1. aqueous conversion of [Co(C3H4N2)2(H2O)4]²⁺ (octahedral, quartet, ligand bound by 2 ring N, protonated at ring N ×2) to [Co(C3H4N2)2(H2O)3]²⁺ (trigonal bipyramidal, quartet, ligand bound by 2 ring N, protonated at ring N ×2), balanced by liquid water; ligand, in any protonation state: imidazole: r2SCAN-D4/SMD//B3LYP-D4 with no outer waters (remark: not checked against measurements) ΔG⦵ at 25 °C 16.8 kJ/mol
2. aqueous conversion of [CaCl(OH)(H2O)5] (distorted pentagonal bipyramidal, singlet) to [CaCl(OH)(H2O)3] (trigonal bipyramidal, singlet), reaction balanced with liquid water: PBE0-D3(BJ)/SMD//B3LYP-D4 with no outer waters (remark: not checked against measurements) ΔG⦵ at 25 °C 8.8 kJ/mol
3. aqueous conversion of [Ce(C2H3O2)2(H2O)6]⁺ (capped square antiprismatic, doublet, ligand bound by 3 carboxyl O) to [Ce(C2H3O2)2(H2O)5]⁺ (tricapped trigonal prismatic, doublet, ligand bound by 4 carboxyl O), balanced by liquid water; ligand, in any protonation state: acetate: ωB97M-V/SMD//B3LYP-D4 with no outer waters (remark: not checked against measurements) ΔG⦵ at 25 °C -5.2 kJ/mol
4. the aqueous conversion of [Bi(C2H8N2)(H2O)5]³⁺ (distorted pentagonal bipyramidal, singlet, ligand bound by 2 amine N) to [Bi(C2H8N2)(H2O)4]³⁺ (octahedral, singlet, ligand bound by 2 amine N), balanced by liquid water; ligand, in any protonation state: ethylenediamine: PBE0-D3(BJ)/SMD//B3LYP-D4 with no outer waters (remark: not checked against measurements) ΔG⦵ at 25 °C 3.6 kJ/mol
5. aqueous conversion of [Ag(C2H4NO2)(H2O)3] (distorted seesaw, singlet, ligand bound by 1 amine N) to [Ag(C2H4NO2)(H2O)2] (T-shaped, singlet, ligand bound by 1 amine N), balanced by liquid water; ligand, in any protonation state: glycinate: PBE0-D3(BJ)/SMD//B3LYP-D4 with no outer waters (remark: not checked against measurements) ΔG⦵ at 25 °C -1.8 kJ/mol
6. aqueous conversion of [Cu(CN)2(H2O)2]⁻ (roughly seesaw, singlet, ligand bound by 2 C) to [Cu(CN)2(H2O)]⁻ (T-shaped, singlet, ligand bound by 2 C), balanced by liquid water; ligand, in any protonation state: cyanide: ωB97M-V/SMD//B3LYP-D4 with no outer waters (remark: not checked against measurements) ΔG⦵ at 25 °C -12.3 kJ/mol
7. aqueous conversion of [Mn(C2H4O7P2)(H2O)4]²⁻ (octahedral, sextet, ligand bound by 2 phosphoryl O, protonated at alcohol O) to [Mn(C2H4O7P2)(H2O)3]²⁻ (trigonal bipyramidal, sextet, ligand bound by 2 phosphoryl O, protonated at alcohol O), balanced by liquid water; ligand, in any protonation state: 1-hydroxyethane-1,1-diphosphonate: PBE0-D3(BJ)/SMD//B3LYP-D4 with no outer waters (remark: not checked against measurements) ΔG⦵ at 25 °C 4.4 kJ/mol
8. aqueous conversion of [Ce(HSO4)(H2O)7]²⁺ (square antiprismatic, doublet, ligand bound by 1 sulfuryl O, protonated at sulfuryl O) to [Ce(HSO4)(H2O)8]²⁺ (tricapped trigonal prismatic, doublet, ligand bound by 1 sulfuryl O, protonated at sulfuryl O), balanced by liquid water; ligand, in any protonation state: sulfate: ωB97M-V/SMD//B3LYP-D4 with no outer waters (remark: not checked against measurements) ΔG⦵ at 25 °C 0.5 kJ/mol
9. aqueous conversion of [CeF(H2O)7]³⁺ (square antiprismatic, singlet) to [CeF(H2O)8]³⁺ (tricapped trigonal prismatic, singlet), reaction balanced with liquid water: r2SCAN-D4/SMD//B3LYP-D4 with no outer waters (remark: not checked against measurements) ΔG⦵ at 25 °C 0.2 kJ/mol
10. the aqueous conversion of [Hf(HO2)2(OH)2(H2O)2] (distorted pentagonal bipyramidal, singlet, ligand bound by 2 O and 1 OH, protonated at O and coordinated O) to [Hf(HO2)(O2)(OH)(H2O)2] (pentagonal bipyramidal, singlet, ligand bound by 3 O and 1 OH, protonated at coordinated O), balanced by liquid water; ligand, in any protonation state: peroxide: LC-ωPBE-D3(BJ)/SMD//B3LYP-D4 with no outer waters (remark: not checked against measurements) ΔG⦵ at 25 °C -11.1 kJ/mol
11. aqueous conversion of [Zn(HCO3)(OH)(H2O)3] (trigonal bipyramidal, singlet, ligand bound by 1 O, protonated at O) to [Zn(CO3)(H2O)3] (trigonal bipyramidal, singlet, ligand bound by 2 O), balanced by liquid water; ligand, in any protonation state: carbonate: LC-ωPBE-D3(BJ)/SMD//B3LYP-D4 with no outer waters (remark: not checked against measurements) ΔG⦵ at 25 °C -3.4 kJ/mol
12. the aqueous conversion of [BiCl3(H2O)3] (octahedral, singlet) to [BiCl3(H2O)2] (square pyramidal, singlet), balanced by liquid water: PBE0-D3(BJ)/SMD//B3LYP-D4 with no outer waters (remark: not checked against measurements) ΔG⦵ at 25 °C -9.8 kJ/mol
13. aqueous conversion of [Pb(OH)(H2O)4]⁺ (roughly square pyramidal, singlet) to [Pb(OH)(H2O)3]⁺ (seesaw, singlet), reaction balanced with liquid water: PBE0-D3(BJ)/SMD//B3LYP-D4 with no outer waters (remark: not checked against measurements) ΔG⦵ at 25 °C -10.5 kJ/mol
14. aqueous conversion of [Ni(C3H4N2)(OH)(H2O)4]⁺ (octahedral, triplet, ligand bound by 1 ring N, protonated at ring N) to [Ni(C3H4N2)(OH)(H2O)3]⁺ (square pyramidal, triplet, ligand bound by 1 ring N, protonated at ring N), balanced by liquid water; ligand, in any protonation state: pyrazole: LC-ωPBE-D3(BJ)/SMD//B3LYP-D4 with no outer waters (remark: not checked against measurements) ΔG⦵ at 25 °C 11.2 kJ/mol
15. aqueous conversion of [Co(C5H7O2)(H2O)4]²⁺ (octahedral, quintet, ligand bound by 2 carbonyl O) to [Co(C5H7O2)(H2O)4]²⁺ (octahedral, singlet, ligand bound by 2 carbonyl O), ligand, in any protonation state: acetylacetonate: LC-ωPBE-D3(BJ)/SMD//B3LYP-D4 with no outer waters (remark: not checked against measurements; a ligand is largely a radical, so the oxidation state is only formal) ΔG⦵ at 25 °C 32.7 kJ/mol
16. aqueous conversion of [Ag(C2H8N2)(H2O)2]⁺ (tetrahedral, singlet, ligand bound by 2 amine N) to [Ag(C2H8N2)(H2O)]⁺ (T-shaped, singlet, ligand bound by 2 amine N), balanced by liquid water; ligand, in any protonation state: ethylenediamine: ωB97M-V/SMD//B3LYP-D4 with 12 explicit outer waters and a learned potential's vibrations (remark: not checked against measurements; unsure by about 10 kJ/mol) ΔG⦵ at 25 °C 0.0 kJ/mol
17. aqueous conversion of [TeF4(H2O)] (distorted square pyramidal, singlet) to [TeF4(H2O)2] (octahedral, singlet), reaction balanced with liquid water: r2SCAN-D4/SMD//B3LYP-D4 with no outer waters (remark: not checked against measurements) ΔG⦵ at 25 °C 10.6 kJ/mol
18. aqueous conversion of [CaF(H2O)7]⁺ (dodecahedral, singlet) to [CaF(H2O)5]⁺ (octahedral, singlet), reaction balanced with liquid water: ωB97M-V/SMD//B3LYP-D4 with no outer waters (remark: not checked against measurements) ΔG⦵ at 25 °C -3.5 kJ/mol
19. the aqueous conversion of [FeCl2(OH)(H2O)]⁻ (distorted tetrahedral, quintet) to [FeCl2(OH)]⁻ (trigonal planar, quintet), balanced by liquid water: PBE0-D3(BJ)/SMD//B3LYP-D4 with no outer waters (remark: not checked against measurements) ΔG⦵ at 25 °C 4.0 kJ/mol
20. the aqueous conversion of [Zn(C6H5O2)(H2O)4]⁺ (octahedral, singlet, ligand bound by 1 phenolic O and 1 phenolic OH, protonated at coordinated phenolic O) to [Zn(C6H5O2)(H2O)3]⁺ (trigonal bipyramidal, singlet, ligand bound by 1 phenolic O and 1 phenolic OH, protonated at coordinated phenolic O), balanced by liquid water; ligand, in any protonation state: catecholate: LC-ωPBE-D3(BJ)/SMD//B3LYP-D4 with no outer waters (remark: not checked against measurements) ΔG⦵ at 25 °C 0.0 kJ/mol
21. the aqueous conversion of [Bi(C2H3N3)(OH)(H2O)4]²⁺ (pentagonal pyramidal, singlet, ligand bound by 1 ring N, protonated at ring N) to [Bi(C2H3N3)(OH)(H2O)3]²⁺ (square pyramidal, singlet, ligand bound by 1 ring N, protonated at ring N), balanced by liquid water; ligand, in any protonation state: 1,2,4-triazole: r2SCAN-D4/SMD//B3LYP-D4 with no outer waters (remark: not checked against measurements) ΔG⦵ at 25 °C 0.3 kJ/mol
22. aqueous conversion of [CdCl(OH)(H2O)4] (octahedral, singlet) to [CdCl(OH)(H2O)2] (tetrahedral, singlet), reaction balanced with liquid water: ωB97M-V/SMD//B3LYP-D4 with 12 explicit outer waters and a learned potential's vibrations (remark: not checked against measurements; unsure by about 10 kJ/mol) ΔG⦵ at 25 °C 16.0 kJ/mol
23. aqueous conversion of [Ge(C2O4)2(H2O)2] (octahedral, singlet, ligand bound by 4 carboxyl O) to [Ge(C2HO4)(C2O4)(OH)(H2O)2] (octahedral, singlet, ligand bound by 3 carboxyl O, protonated at carboxyl O), balanced by liquid water; ligand, in any protonation state: oxalate: r2SCAN-D4/SMD//B3LYP-D4 with no outer waters (remark: not checked against measurements) ΔG⦵ at 25 °C 19.9 kJ/mol
24. the aqueous conversion of [Zn(CHN4)(H2O)5]⁺ (octahedral, singlet, ligand bound by 1 ring N) to [Zn(CHN4)(H2O)4]⁺ (trigonal bipyramidal, singlet, ligand bound by 1 ring N), balanced by liquid water; ligand, in any protonation state: tetrazolate: LC-ωPBE-D3(BJ)/SMD//B3LYP-D4 with no outer waters (remark: not checked against measurements) ΔG⦵ at 25 °C -2.1 kJ/mol